{"formula": "BaCd2Sb2", "sg": "P-3m1", "case": "on the lattice of BaCd2As2", "xc": "PET-MAD-S 1.6 (machine-learned potential)", "elastic constant C44 [GPa]": 13.19, "Poisson's ratio (Hill average)": 0.384}